Calculations on the gas-phase ion-pair formation e⁻ + SiMe3(OMe) → SiMe2(OMe)⁺ + CH3⁻ + e⁻ with ωB97M-V//ωB97X-D3(BJ) (remark: not checked against measurements) yield a thermodynamic threshold (T = 0 K) of 9.84 eV.
Calculations on the gas-phase dissociative ionization e⁻ + WO(OMe) → W(OMe)⁺ + O + 2 e⁻ with CCSD(T)//ωB97X-D3(BJ) (remark: not checked against measurements) yield a thermodynamic threshold (T = 0 K) of 14.79 eV.
With B2GP-PLYP-D3(BJ)//ωB97X-D3(BJ), we obtain for the gas-phase dissociative ionization e⁻ + SiMe3(NEt2) → SiMe2(NEt2)⁺ + CH3 + 2 e⁻ (remark: not checked against measurements) a thermodynamic threshold (T = 0 K) of 9.01 eV.
Calculations on the dissociative (e, 2e) ionisation of an isolated Ga(allyl) molecule into allyl⁺ and atomic gallium with ωB97M-V//ωB97X-D3(BJ) (remark: not checked against measurements) yield a thermodynamic threshold (T = 0 K) of 10.26 eV.
With r²SCAN-D4//ωB97X-D3(BJ), we obtain for the gas-phase dissociative ionization e⁻ + GaMe(iPr) → Ga(iPr) + CH3⁺ + 2 e⁻ (remark: not checked against measurements) a thermodynamic threshold (T = 0 K) of 11.65 eV.
Calculations on the gas-phase dissociative ionization e⁻ + nPrNH2 → NH2CH2CH2⁺ (rearranged) + CH3 + 2 e⁻ (parent molecule: propylamine) with ωB97M-V//ωB97X-D3(BJ) yield a thermodynamic threshold (T = 0 K) of 8.97 eV.
Calculations on gas-phase negative ion formation via e⁻ + MoI$_{2}$ → MoI + I⁻ with CCSD(T)//ωB97X-D3(BJ) (remark: not checked against measurements) yield a thermodynamic threshold (T = 0 K) of -0.40 eV.
With B2GP-PLYP-D3(BJ)//ωB97X-D3(BJ), we obtain for the gas-phase ion-pair formation e⁻ + SiMeCl → SiCl⁺ + CH3⁻ + e⁻ (remark: not checked against measurements) a thermodynamic threshold (T = 0 K) of 10.36 eV.
With B2GP-PLYP-D3(BJ)//ωB97X-D3(BJ), we obtain for the gas-phase dissociative ionization e⁻ + GaMe(hfac) → GaMe + hfac⁺ (rearranged) + 2 e⁻ (hfac: hexafluoroacetylacetonato) (remark: not checked against measurements) a thermodynamic threshold (T = 0 K) of 13.49 eV.
With B2GP-PLYP-D3(BJ)//ωB97X-D3(BJ), we obtain for the formation of the GeO⁺/OH⁻ ion pair in electron collisions with free GeO(OH) molecules (remark: not checked against measurements) a thermodynamic threshold (T = 0 K) of 10.63 eV.
With r²SCAN-D4//ωB97X-D3(BJ), we obtain for the gas-phase dissociative electron attachment e⁻ + AlPhCl2 → AlPhCl + Cl⁻ (remark: not checked against measurements) a thermodynamic threshold (T = 0 K) of 1.48 eV.
Calculations on the gas-phase dissociative electron attachment e⁻ + WI3 → WI2 + I⁻ with r²SCAN-D4//ωB97X-D3(BJ) (remark: not checked against measurements) yield a thermodynamic threshold (T = 0 K) of 0.12 eV.
With B2GP-PLYP-D3(BJ)//ωB97X-D3(BJ), we obtain for gas-phase negative ion formation via e⁻ + HCOCl → HCO + Cl⁻ (remark: not checked against measurements) a thermodynamic threshold (T = 0 K) of -0.08 eV.
With B2GP-PLYP-D3(BJ)//ωB97X-D3(BJ), we obtain for the gas-phase dissociative electron attachment e⁻ + SnMeBr3 → SnBr3⁻ + CH3 (remark: not checked against measurements) a thermodynamic threshold (T = 0 K) of -1.33 eV.
Calculations on the gas-phase electron-impact dissociative ionization ZnCl$_{2}$(PH$_{3}$) + e⁻ → PH$_{3}$⁺ + ZnCl$_{2}$ + 2e⁻ with B2GP-PLYP-D3(BJ)//ωB97X-D3(BJ) (remark: not checked against measurements) yield a thermodynamic threshold (T = 0 K) of 10.13 eV.
With ωB97M-V//ωB97X-D3(BJ), we obtain for gas-phase negative ion formation via e⁻ + WHF$_{2}$ → WF$_{2}$ + H⁻ (remark: not checked against measurements; a ground state's spin is unsure) a thermodynamic threshold (T = 0 K) of 1.64 eV.
Calculations on the gas-phase ion-pair formation e⁻ + Ir(EtCp) → Ir⁻ + EtCp⁺ + e⁻ with CCSD(T)//ωB97X-D3(BJ) (remark: not checked against measurements; some of this molecule's thresholds have a large triples correction; a ground state's spin is unsure) yield a thermodynamic threshold (T = 0 K) of 9.45 eV.
With CCSD(T)//ωB97X-D3(BJ), we obtain for the gas-phase ion-pair formation e⁻ + SiH2FI → SiHFI⁺ + H⁻ + e⁻ (remark: not checked against measurements) a thermodynamic threshold (T = 0 K) of 10.86 eV.
With B2GP-PLYP-D3(BJ)//ωB97X-D3(BJ), we obtain for dissociative electron attachment to gas-phase SeBr yielding Br⁻ and Se (remark: not checked against measurements) a thermodynamic threshold (T = 0 K) of -0.99 eV.
Calculations on the gas-phase dissociative electron attachment e⁻ + PbCl2 → PbCl⁻ + Cl with r²SCAN-D4//ωB97X-D3(BJ) (remark: not checked against measurements) yield a thermodynamic threshold (T = 0 K) of 2.14 eV.
Calculations on the gas-phase dissociative electron attachment e⁻ + tBuNH2 → CH3C(CH2)(CH3)NH2⁻ + H (parent molecule: tert-butylamine) with PBE0-D3(BJ)//ωB97X-D3(BJ) (remark: not checked against measurements) yield a thermodynamic threshold (T = 0 K) of 4.05 eV.
With r²SCAN-D4//ωB97X-D3(BJ), we obtain for the gas-phase dissociative ionization e⁻ + Sn(O)Me → SnO⁺ + CH3 + 2 e⁻ (remark: not checked against measurements) a thermodynamic threshold (T = 0 K) of 10.21 eV.
Calculations on the gas-phase dissociative ionization e⁻ + RuMeF → RuF + CH3⁺ + 2 e⁻ with CCSD(T)//ωB97X-D3(BJ) (remark: not checked against measurements) yield a thermodynamic threshold (T = 0 K) of 12.46 eV.
With PBE0-D3(BJ)//ωB97X-D3(BJ), we obtain for the gas-phase dissociative electron attachment e⁻ + Si(OMe)2(OtBu) → Si(OMe)2 + OtBu⁻ (remark: not checked against measurements) a thermodynamic threshold (T = 0 K) of 1.21 eV.